an extra Mo atom in densified amorphous SiO2, mean over cells' lowest sites; r2SCAN+rVV10 on r2SCAN geometries (remark: not checked against measurements; the glass is a bond-switching model); (2+/3+) defect level above the top of the valence band 1.30 eV; (+/2+) defect level above the top of the valence band 2.70 eV; (0/+) defect level above the top of the valence band 3.61 eV
oxidation by aqueous ClO⁻ of the Si-Si bond at a (100)-like SiH2-Si edge site of the H-terminated Si10 cage model of silicon, 3 further explicit waters, etchant at 1 mol/L, multistep oxidation; r2SCAN-D4/SMD//B3LYP-D4 (remark: this method missed its lab check; the change with temperature is unreliable; only the oxidant's O transfer was searched, and its Cl transfer may be much faster); common logarithm of the transition-state theory (TST) rate per bond per second in 1 molar etchant at 80 °C 4.9
Si dangling bond (O_3≡Si•) near the interface of nitrided SiO2 on Si-strained Si0.75Ge0.25(110), 6.1 Å into the amorphous SiO2 from interface 1, total charge 0, reaction: Si• + HF → Si-F + H; RPBE (remark: one path at one site in one model; the released atom ends up bonded, not free; the reactants have a lower arrangement; not checked against measurements); activation barrier in the forward direction 0.91 eV; ΔE = E_final − E_initial -1.48 eV
α-Al2O3, Ge-on-Al substitution complexed with a Mg-on-Al substitution, charge -1, spin 1/2, about C3 symmetry, nucleus: Al with 6 O at 1.83 to 1.99 Å, 2.83 Å from the atom with the most spin, mean of 3 alike; PBEsol on HSE06 geometries (remark: this charge is never the stable one; the isotropic part lacks core polarization); isotropic component of the aluminum-27 hyperfine interaction -3.43 MHz; ²⁷Al dipolar hyperfine coupling b (A_∥ = a_iso + 2b) 0.45 MHz
fluorite CaF2, O-on-F substitution complexed with an O-on-F substitution, in its lowest form at each charge; HSE (remark: an unsure charge correction; not checked against measurements); pressure dependence of the (+2/+1) level above E_V, d(E_T − E_V)/dP -51 meV/GPa; pressure dependence of the (+2/+1) level depth below E_C, d(E_C − E_T)/dP 127 meV/GPa
3C-SiC, Mn-on-Si substitution, 3C polytype, charge +1, spin 1, about Td symmetry, nucleus: C with 4 Si at 1.88 to 1.89 Å, 3.62 Å from the atom with the most spin, mean of 12 alike; HSE (remark: may be spin-contaminated); principal ¹³C hyperfine coupling constant of smallest magnitude -0.05 MHz; middle principal component of the carbon-13 HFC tensor (ordered by magnitude) -0.21 MHz; ¹³C hyperfine principal value A_zz (largest in magnitude) 1.59 MHz; core-polarization contribution to the ¹³C isotropic hyperfine coupling constant 0.05 MHz
amorphous In-Ga-Zn oxide (In:Ga:Zn = 2:3:1), O atom (bonded to 1 In and 3 Ga; to 3 Ga without the defect; 2.70 Å from the defect) at an O vacancy holding one H (charge -1; as H on metal; the missing O was bonded to 2 In and 2 Ga; nearest metals In at 1.6 Å, In at 2.1 Å, Ga at 2.2 Å, Ga at 2.3 Å and Zn at 3.4 Å); LAK on r2SCAN geometries (remark: such values missed their lab check; a learned potential made the glass; metals trap two of the electrons, and in HSE06 such forms are almost never as stable as charge +1); NQCC C_Q for ¹⁷O 3.28 MHz
the reaction Rh(hfac)(CO)2* + O* → Rh(CO)2* + CF3C(O)2CHC(CF3)O* on Rh(100), hfac: hexafluoroacetylacetonate; harmonic transition-state theory on rev-vdW-DF2 (remark: this method missed its lab check on barriers; only an estimate, as no saddle converged); log10 of the forward rate constant in site⁻¹ s⁻¹ at 200 °C and unit coverages 0.5; log10 of the forward rate constant in site⁻¹ s⁻¹ at 300 °C and unit coverages 2.7; log10 of the forward rate constant in site⁻¹ s⁻¹ at 400 °C and unit coverages 4.3; log10 of the site-normalized backward rate constant in s⁻¹ at unit coverages, 300 °C 9.9